Simulation summary

rhombohedral KNbO3 (R3m) by DFT (r2SCAN) => net magnetic moment 0.0 μB/atom
Na2GeO2Te (Cc) by DFT (r2SCAN) => net magnetic moment 0.0 μB/atom
tetragonal Cd2GeS4 (I-4) by HSEsol => net magnetic moment 0.0 μB/atom
LaYN2 (R-3m) by DFT (PBE) => net magnetic moment 0.0 μB/atom
hexagonal Ca3GeO5 (P63mc) by DFT (r2SCAN) => net magnetic moment 0.0 μB/atom
monoclinic potassium sodium zinc antimonide (KNa2Zn3Sb3) (Cm) by HSEsol => net magnetic moment 0.0 μB/atom
tetragonal bismuth chromium oxide (BiCrO3) (I-42d) by r2SCAN+U => net magnetic moment 0.5 μB/atom; vs experiment: BiCrO3 (C2/c): saturation moment per atom 0.01 μB (in a saturating field, approximate weak net moment of antiferromagnet, below 120 K)
monoclinic Hf4B2O11 (C2) by DFT (PBE) => net magnetic moment 0.0 μB/atom